crystal; method; remark; result
tetragonal CaO2 (001) covered by orthorhombic Y4C5 (110); r2SCAN+rVV10; this method failed a lab check: work of separation; work of separation 3.93 J/m²
P-6m2 WN(0001) on P4/mbm KAlF4(001), fit 2; r2SCAN+rVV10; this method failed a lab check: work of separation; work of separation 0.239 J/m²
Pnma CaZrO3(010) on I-42d CuGaS2(101); r2SCAN+rVV10; -; "work of separation 0.851 J/m²; shortest distance across 1.83 Å; interface dipole -0.598 eV"
orthorhombic SrSn (001) covered by cubic Al (111), lattice match 4; r2SCAN+rVV10; -; "work of separation 1.15 J/m²; shortest distance across 2.78 Å; contact potential 0.620 eV"
tetragonal GeO2 (101) covered by orthorhombic NiSi (011), lattice match 2; r2SCAN+rVV10; this method failed a lab check: work of separation; work of separation 1.96 J/m²
monoclinic Ni3Sn4 (20-1) covered by orthorhombic Ga (111); r2SCAN+rVV10; -; "work of separation 2.08 J/m²; shortest distance across 2.35 Å; contact potential -0.243 eV"
cubic Si (110) covered by orthorhombic K2SO4 (001); r2SCAN+rVV10; -; "work of separation 0.430 J/m²; shortest distance across 1.81 Å; interface dipole -3.29 eV"
Fm-3m GeTe(110) on Cmc21 Y3GaO6(110); r2SCAN+rVV10; -; "work of separation 0.625 J/m²; shortest distance across 1.93 Å; interface dipole 1.92 eV"
Fm-3m PtIn2(111) on P63/mmc InSe(0001); r2SCAN+rVV10; this method failed a lab check: work of separation; work of separation 0.403 J/m²
tetragonal CuAl2 (110) covered by cubic K (111); r2SCAN+rVV10; -; "work of separation 0.989 J/m²; shortest distance across 3.27 Å; contact potential -2.26 eV"
Fm-3m Ca(100) on P-6m2 TaN(10-10); r2SCAN+rVV10; -; "work of separation 1.91 J/m²; shortest distance across 2.31 Å; contact potential -2.62 eV"
hexagonal WS2 (0001) covered by tetragonal Sr2TiO4 (001); r2SCAN+rVV10; -; "work of separation 0.439 J/m²; shortest distance across 3.20 Å; interface dipole -0.641 eV"
tetragonal Pt2Si (101) covered by cubic Na (110), lattice match 3; r2SCAN+rVV10; -; "work of separation 1.69 J/m²; shortest distance across 2.80 Å; contact potential -2.13 eV"
monoclinic SrGa4O7 (110) covered by hexagonal C (0001); r2SCAN+rVV10; this method failed a lab check: work of separation; work of separation 0.310 J/m²
cubic La2O3 (110) covered by hexagonal Hf (10-11); r2SCAN+rVV10; this method failed a lab check: work of separation; work of separation 1.94 J/m²
orthorhombic Cr3C2 (001) covered by W (110) [Im-3m]; r2SCAN+rVV10; -; "work of separation 5.87 J/m²; shortest distance across 2.22 Å; contact potential 0.238 eV"
trigonal Mg4Nb2O9 (0001) covered by monoclinic MnPS3 (001); r2SCAN+rVV10; -; "work of separation 0.397 J/m²; shortest distance across 2.80 Å; interface dipole -0.192 eV"
cubic Gd2O3 (110) covered by cubic CdSe (110); r2SCAN+rVV10; -; "work of separation 0.679 J/m²; shortest distance across 2.17 Å; interface dipole 2.01 eV"
P63/mmc GaSe(0001) on P41212 TeO2(101), fit 2; r2SCAN+rVV10; -; "work of separation 0.233 J/m²; shortest distance across 3.30 Å; interface dipole -0.0379 eV"
Pmc21 InGaN2(100) [wurtzite (11-20)] on Pn-3m Cu2O(111); r2SCAN+rVV10; -; "work of separation 1.81 J/m²; shortest distance across 1.84 Å; interface dipole -0.760 eV"
Pm-3m LaPb3(100) on Fd-3m C(100); r2SCAN+rVV10; this method failed a lab check: work of separation; work of separation 2.49 J/m²
trigonal BaMg2P2 (0001) covered by rhombohedral NiTiO3 (0001); r2SCAN+rVV10; -; "work of separation 1.72 J/m²; shortest distance across 1.99 Å; interface dipole -0.265 eV"
rhombohedral KLaO2 (10-14) covered by tetragonal Co2B (211); r2SCAN+rVV10; this method failed a lab check: work of separation; work of separation 1.33 J/m²
orthorhombic BaB2Se6 (001) covered by tetragonal TlInSe2 (211); r2SCAN+rVV10; -; "work of separation 0.338 J/m²; shortest distance across 2.85 Å; interface dipole -0.0149 eV"